DFT results

MgY2Zn3Cd [Cm] by PBEsol => bulk elastic modulus 68 GPa